formula; space group; system; theory; result; experimental value
Rb2SeCl4; P4/mmm, No. 123; -; r2SCAN; "density 2.78 g/cm³; energy above competing phases 31 meV/atom; cohesive energy 2.77 eV/atom"; -
CuMg15Si8O32; C2/m, No. 12; -; r2SCAN0; "density 3.76 g/cm³; energy above competing phases 54 meV/atom"; -
W2OsAl2; I4/mmm; -; r2SCAN; "density 13.73 g/cm³; energy above competing phases 399 meV/atom; cohesive energy 6.23 eV/atom; states at Fermi level 0.44 per eV per atom"; -
Pr2Ni3P4; P-4m2; -; r2SCAN; "density 6.60 g/cm³; energy above competing phases 5 meV/atom; states at Fermi level 0.35 per eV per atom"; -
Ti9SnO20; C2/m, No. 12; -; r2SCAN; "density 4.54 g/cm³; energy above competing phases 23 meV/atom; cohesive energy 6.57 eV/atom"; -
Y24ZnTa8N32; Fmmm, No. 69; no spin; r2SCAN; "density 7.78 g/cm³; cohesive energy 6.50 eV/atom; states at Fermi level 0.202 per eV per atom"; -
AlSbO4; Pbcn, No. 60; -; r2SCAN; "density 5.95 g/cm³; energy above competing phases 12 meV/atom; cohesive energy 5.22 eV/atom"; -
AuSc7In8F48; R-3, No. 148; -; PBE0; "density 3.66 g/cm³; energy above competing phases 18 meV/atom"; -
MgZrN2; I41/amd, No. 141; -; r2SCAN; "density 5.21 g/cm³; energy above competing phases -112 meV/atom; cohesive energy 5.85 eV/atom"; -
Ra5Ta4O15; P-3m1, No. 164; -; r2SCAN; "density 9.61 g/cm³; energy above competing phases -37 meV/atom; cohesive energy 6.63 eV/atom"; -
La3SnO6; R-3, No. 148; -; r2SCAN; "density 5.99 g/cm³; energy above competing phases 104 meV/atom; cohesive energy 6.34 eV/atom"; -
HgCd3; P63/mmc; -; r2SCAN+rVV10; "density 10.33 g/cm³; energy above competing phases 4 meV/atom; cohesive energy 1.19 eV/atom; states at Fermi level 0.28 per eV per atom"; -
NaCl·2H2O; P21/c, No. 14; -; r2SCAN+rVV10; "density 1.72 g/cm³; energy above competing phases 6 meV/atom; cohesive energy 3.52 eV/atom"; density 1630 kg/m³ (monoclinic, 273 K)
Cd24Be7CrSe32; P-43m, No. 215; -; r2SCAN+rVV10; "density 5.46 g/cm³; energy above competing phases 47 meV/atom; cohesive energy 3.05 eV/atom"; -
cubic CaTa2O6; -; -; r2SCAN; "density 7.02 g/cm³; energy above competing phases 87 meV/atom; cohesive energy 7.10 eV/atom"; -
Ca4Mn3SbO12; P-1; -; r2SCAN+U; "density 4.83 g/cm³; energy above competing phases 18 meV/atom; states at Fermi level 0.09 per eV per atom"; -
ScNb4C4; I4/m; -; r2SCAN; "density 6.73 g/cm³; energy above competing phases -10 meV/atom; cohesive energy 7.44 eV/atom; states at Fermi level 0.20 per eV per atom"; -
Mn7GaN2; P4/mmm; -; r2SCAN; "density 6.43 g/cm³; energy above competing phases 3 meV/atom; cohesive energy 3.86 eV/atom; states at Fermi level 0.45 per eV per atom"; -
SrNi2Ge; P63/mmc, No. 194; -; PBEsol; "density 6.18 g/cm³; energy above competing phases -28 meV/atom; states at Fermi level 0.57 per eV per atom"; -
ullmannite-type IrSbSe; -; -; r2SCAN+rVV10; "density 10.92 g/cm³; energy above competing phases -129 meV/atom; cohesive energy 4.92 eV/atom"; density 11.04 g/cm³ (pyrite type, 298 K, ordered, X-ray density)
Sr7Sn3O2; Cmmm, No. 65; -; r2SCAN; "density 4.88 g/cm³; energy above competing phases 99 meV/atom; cohesive energy 3.78 eV/atom; states at Fermi level 0.35 per eV per atom"; -
Mn3WO6; R-3, No. 148; -; r2SCAN+rVV10; "density 6.38 g/cm³; energy above competing phases 28 meV/atom; cohesive energy 5.74 eV/atom"; -
Pm15BiSe8O48; P1; -; r2SCAN; "density 6.70 g/cm³; energy above competing phases 52 meV/atom"; -
Ag3Sn3Se8; R-3m, No. 166; -; r2SCAN+rVV10; "density 6.13 g/cm³; energy above competing phases 32 meV/atom; cohesive energy 3.26 eV/atom; states at Fermi level 0.46 per eV per atom"; -
Al16Ti7TaO40; Fmm2; -; r2SCAN; "density 4.02 g/cm³; energy above competing phases 38 meV/atom; cohesive energy 6.57 eV/atom; states at Fermi level 0.15 per eV per atom"; -
Hf3NiSi3; C2/m, No. 12; -; r2SCAN; "density 10.13 g/cm³; energy above competing phases -3 meV/atom; cohesive energy 6.28 eV/atom; states at Fermi level 0.37 per eV per atom"; -
Ba4Cu; C2/m, No. 12; -; optB86b-vdW; "density 4.32 g/cm³; energy above competing phases 32 meV/atom; states at Fermi level 1.28 per eV per atom"; -
KAgSn3; I4mm, No. 107; -; r2SCAN+rVV10; "density 5.94 g/cm³; energy above competing phases 0 meV/atom; cohesive energy 3.07 eV/atom; states at Fermi level 0.32 per eV per atom"; -
Li3CeBi2; P-3m1, No. 164; -; r2SCAN+rVV10; "density 6.72 g/cm³; energy above competing phases -36 meV/atom; cohesive energy 3.21 eV/atom"; -
Sc3PTe3; P21/m, No. 11; -; r2SCAN+rVV10; "density 5.03 g/cm³; energy above competing phases 62 meV/atom; cohesive energy 4.84 eV/atom; states at Fermi level 0.17 per eV per atom"; -
Fe2Al3Si; P4mm, No. 99; -; r2SCAN; "density 5.01 g/cm³; energy above competing phases 7 meV/atom; cohesive energy 4.39 eV/atom; states at Fermi level 0.28 per eV per atom"; -
Mg3MoO6; R-3, No. 148; -; r2SCAN; "density 4.08 g/cm³; energy above competing phases 60 meV/atom; cohesive energy 5.40 eV/atom"; -